Simulation summary

Q: What does DFT (PBEsol) give for a neutral arsenic-on-antimony antisite defect (AsSb) in CuPt-ordered In2AsSb (28-atom cell, from the pure elements)?
A: The E_form is -0.28 eV.

Q: What does RPBE give for a neutral silicon-site vacancy (VSi) in alpha-tungsten disilicide (under -3.6% of biaxial strain in the (001) plane, 27-atom cell, W-rich)?
A: The E_form is 0.92 eV.

Task: estimate the SevenNet-l3i5 (machine-learned potential) result for a neutral Ge vacancy (site 4 of 7) in SiGe7 in P3m1 (32-atom cell, Ge-rich).
Answer: E_form 1.56 eV

Q: What does DFT (PBEsol) give for a neutral N vacancy (next to 6 Zr) in Zr2TiN3 in P-3m1 (24-atom cell, from the pure elements)?
A: The E_form is 3.59 eV.

Task: estimate the PET-OMat-S (machine-learned potential) result for a neutral tellurium-site vacancy (VTe) (site 3 of 4) in BiSbSeTe2 in P1 (30-atom cell, from the pure elements).
Answer: E_form 1.17 eV

Q: What does DFT (LDA) give for a neutral O interstitial in ZrCl3 in P63/mcm (24-atom cell, Zr-rich) (remark: doubtful: it includes the strain energy of another functional's geometry)?
A: The E_form is -3.42 eV.

Task: estimate the DFT (LDA) result for a neutral As vacancy in Al2PAs in Cm (under -3.6% of biaxial strain in the (11-20) plane ({110} on the underlying cubic axes), 36-atom cell, from the pure elements) (remark: doubtful: it includes the strain energy of another functional's geometry).
Answer: E_form 3.42 eV

Task: estimate the DFT (PBEsol) result for a neutral germanium-on-silicon antisite defect (GeSi) (site 1 of 2) in SnGeSi2O8 in Cmm2 (24-atom cell, from the pure elements) (remark: doubtful).
Answer: E_form 2.94 eV

Q: What does PET-OMat-S (machine-learned potential) give for a neutral sulfur-on-tungsten antisite defect (SW) (site 1 of 3) in W3MoS8 in Pmm2 (24-atom cell, from the pure elements) (remark: doubtful: it includes the strain energy of another functional's geometry)?
A: The E_form is 5.86 eV.

Task: estimate the DFT (PBEsol) result for a neutral O vacancy in AuInO2 in R-3m (28-atom cell, from the pure elements).
Answer: E_form 2.52 eV

Q: What does DFT (PBE) give for a neutral beryllium-on-arsenic antisite defect (BeAs) in K2Be2AsP in P-6m2 (24-atom cell, from the pure elements)?
A: The E_form is 4.67 eV.

Task: estimate the PBE+D3(BJ) result for a neutral Te interstitial in Hf4SSe6Te in Pm (24-atom cell, from the pure elements).
Answer: E_form 2.58 eV